DFT results

Measurements on SrC2 (I4/mmm) find a formation enthalpy of -84.5 kJ/mol (tetragonal, 298 K). When tetragonal SrC2 in I4/mmm is calculated with vdW-DF2, the formation energy is -0.34 eV per atom.